{"compound": "rhombohedral InAl2BSb4", "space_group": "R3m", "system": "Be_B, site fraction 1/4", "method": "PBE+D3", "density of states within about 0.4 eV of the Fermi level [states/eV per atom]": 0.099}
{"compound": "Co2NiCu2Al5", "space_group": "P4mm", "system": "Si substituting for Al (site 2 of 5), 20% Si", "method": "DFT (LDA)", "density of states within about 0.4 eV of the Fermi level [states/eV per atom]": 0.408, "spin polarisation near the Fermi level [%]": -1.60, "net spin moment of the cell [μB]": 0.529, "largest spin moment on one atom [μB]": 0.370}
{"compound": "A15 triniobium aluminide", "method": "WC", "density of states within about 0.4 eV of the Fermi level [states/eV per atom]": 1.290}
{"compound": "ThB6", "space_group": "Pm-3m", "system": "La substituting for Th, 1 in 4", "method": "LDA+SOC", "remark": "doubtful: the k-mesh, or the interpolation on it, may be too coarse", "density of states within about 0.4 eV of the Fermi level [states/eV per atom]": 0.222}